Formula & Space group & Theory & Remark & Magnetic moment [μB/atom] \\
\hline
Rb2SrH2F2 & I4/mmm, No. 139 & r2SCAN+rVV10 & - & 0.00 \\
bismuth selenoiodide (BiSeI) & C2/m, No. 12 & r2SCAN+rVV10 & - & 0.00 \\
lead(II) oxide (PbO) & P4/nmm, No. 129 & rev-vdW-DF2 & - & 0.00 \\
intermetallic AuBi2 & Pa-3, No. 205 & r2SCAN & - & 0.00 \\
cerium yttrium nitride CeYN2 & I41/amd, No. 141 & r2SCAN & the magnetic order is undecided & 0.00 \\
sodium protactinium oxide NaPaO3 & R3c, No. 161 & r2SCAN+rVV10 & - & 0.00 \\
CsBr2F & Pmc21, No. 26 & r2SCAN & - & 0.00 \\
magnesium bismuth iodide Mg2BiI & R-3m, No. 166 & r2SCAN & - & 0.00 \\
Ni(OH)2 & Cm & r2SCAN & - & 0.00 \\
LaAlSi & P-6m2 & r2SCAN & - & 0.00 \\
lithium tin phosphide LiSnP & R-3m, No. 166 & r2SCAN & - & 0.00 \\
scheelite-type thallium perrhenate & - & r2SCAN+rVV10 & - & 0.00 \\
NaAu3Te2 & R-3m & r2SCAN & - & 0.00 \\
Ba6HgSn3Ta2O18 & I4/m, No. 87 & r2SCAN & - & 0.00 \\
chromium phosphide CrP3 & Pnma, No. 62 & r2SCAN & - & 0.00 \\
LiGe2As3 & Cmc21, No. 36 & r2SCAN & - & 0.00 \\